DFT results

- surface step CH2CC* + O* → CHCC* + OH* on the (0001) face of ruthenium: rev-vdW-DF2 C-H separation at the saddle point for the dissociating bond 1.45 Å, H-O bond length in the transition state (forming bond) 1.20 Å, magnitude of the imaginary vibrational wavenumber at the saddle point, slab kept rigid 1479 cm^-1, net atomic Bader charges summed over the adsorbate in the transition state -1.41 e, change in forward activation energy on including zero-point energy -0.17 eV